Simulation summary

tetragonal AgPdLa6 [I4/mmm] by DFT (r2SCAN) -> incompressibility 35 GPa